Computed values

Task: estimate the DFT-PBE result for alpha-FeSO4 (Cmcm) (spin-unpolarized).
Answer: ΔE relative to the FM-initialized calculation 1380 meV per Fe atom

Q: What does DFT (LDA) give for Ba2FeNbO6 (P4/mmm) (spin-unpolarized) (remark: doubtful: it includes the strain energy of another functional's geometry)?
A: The ΔE relative to the FM-initialized calculation is 352.3 meV per Fe atom.